First-principles data

According to DFT-r2SCAN, a neutral Ta vacancy (V_Ta) (next to 8 W) in Ta4NbW11 [P-4m2] (32-atom host supercell) has a DOS near EF (about ±0.4 eV) of 0.553 states/eV per atom.
At the DFT-PBEsol level, an Ir atom occupying a Ru lattice site (Ir_Ru) (8-fold site) in Y3NbRu4 [P4/mmm] (1 out of 16) shows a DOS near EF (about ±0.4 eV) of 0.522 states/eV per atom.